1. low-density amorphous structure of InGaZnO₄ at 5.53 grams per cubic centimetre, Zn atom (bonded to 4 O; 3.87 Å from the defect) at an O vacancy holding one H (charge -1; as H on metal; the missing O was bonded to 2 In and 1 Ga; nearest metals In at 1.9 Å, Ga at 1.9 Å, In at 2.1 Å, Zn at 3.9 Å and Zn at 3.9 Å): r2SCAN (remark: not checked against measurements; a learned potential made the glass; metals trap two of the electrons, and in HSE06 such forms are almost never as stable as charge +1; without the cell's charged background, about 0.2 eV higher per unit of positive charge; with the core hole its sign may differ) Zn 1s binding energy shift without final-state effects, relative to the Zn average in the defect-free film -0.04 eV, initial-state Zn 1s core-level shift (CLS) from the same atom's binding energy in the pristine structure 0.02 eV